Within r²SCAN+rVV10, the SiI2Br(130) surface in C2/m, #12 is found to have an E_surf of 0.11 J/m².

Within r²SCAN+rVV10, the Tl4SeI2(111) surface in Pbam, #55 is found to have an E_surf of 0.25 J/m².